Computed values

r²SCAN predicts that NaTlBaO3 in C2/c has a formation enthalpy of -1.73 eV/atom.
r2SCAN+rVV10 predicts that monoclinic LaAgSe2 (lanthanum silver selenide) in Pm has a formation enthalpy of -1.42 eV/atom.
r²SCAN gives tetragonal Ba-Ru-Sn compound BaRuSn3 in I4mm a formation enthalpy of -0.41 eV/atom.
r²SCAN predicts that monoclinic Ni-Pt compound Ni3Pt2 in Pm has a formation enthalpy of -0.08 eV/atom.